DFT results

According to DFT-PBEsol, Zn₂MgO₃ (#8) (Cm atomic arrangement with 44% mixed pairs) (remark: doubtful: it includes the strain energy of another functional's geometry) has an energy relative to the Cm ordering with 39% unlike pairs of -1.609 meV atom⁻¹.